HSE06 predicts that the Fe_Ga–Be_Ga complex in monoclinic Ga2O3 has a net spin moment (charge +1) of 3 μB, a net spin moment (charge 0) of 4 μB, a net spin moment (charge -1) of 5 μB and a net spin moment (charge -2) of 4 μB.
HSE06 gives the Ta_Hf–Al_Hf complex in o-HfO2 in Pca21 (remark: some electrons of Al_Hf–Ta_Hf(-3) may be the host's own) a net spin moment (charge -3) of 1 μB.
HSE06 predicts that the V_N–B_Ga complex in wurtzite GaN in P63mc has a net spin moment (charge +3) of 0 μB and a net spin moment (charge +1) of 0 μB.
HSE06 predicts that the V_P–V_Ga complex in 3C-GaP has a net spin moment (charge +2) of 2 μB, a net spin moment (charge +1) of 1 μB, a net spin moment (charge 0) of 0 μB, a net spin moment (charge -2) of 0 μB and a net spin moment (charge -3) of 1 μB.